DFT results

r2SCAN+rVV10 predicts that an I-42d CdSnP2 (110)/I-42d CuGaTe2 (110) stack (remark: not checked against measurements) has a valence offset (film less substrate) of -0.71 eV and a conduction offset (film less substrate) of -0.49 eV. r2SCAN+rVV10 with HSE06 band edges predicts that F-43m AlAs(110) on P-4m2 InGaP2(100) [zincblende (110)], fit 2 (remark: not checked against measurements) has a valence offset (film less substrate) of -0.22 eV and a conduction offset (film less substrate) of -0.02 eV. r2SCAN+rVV10 with HSE06 band edges predicts that a Pnma SnS (100)/Ia-3 Gd2O3 (110) stack (remark: 4f levels left out) has a valence offset (film less substrate) of 2.34 eV and a conduction offset (film less substrate) of -1.82 eV. r2SCAN+rVV10 with HSE06 band edges gives a P-4m2 Ga2AsP (100) [zincblende (110)]/P-4m2 AlGaAs2 (112) [zincblende (110)] stack, coincidence cell 2 (remark: not checked against measurements) a valence offset (film less substrate) of 0.08 eV and a conduction offset (film less substrate) of 0.09 eV. r2SCAN+rVV10 with HSE06 band edges predicts that a F-43m AlAs (110)/I-42d CuInSe2 (110) stack, coincidence cell 2 (remark: this method missed its lab check) has a valence offset (film less substrate) of -0.36 eV and a conduction offset (film less substrate) of 0.88 eV. r2SCAN+rVV10 with HSE06 band edges gives P-43m Cu3TaSe4(110) on R-3m Ba3V2O8(01-12) a valence offset (film less substrate) of 2.21 eV and a conduction offset (film less substrate) of -0.73 eV. r2SCAN+rVV10 with HSE06 band edges predicts that a F-43m BP (110)/F-43m BeSe (110) stack has a valence offset (film less substrate) of 0.94 eV and a conduction offset (film less substrate) of -0.44 eV. r2SCAN+rVV10 with HSE06 band edges gives a P4/nmm SnO (001)/Fm-3m GeTe (100) stack a valence offset (film less substrate) of -0.21 eV and a conduction offset (film less substrate) of -0.25 eV.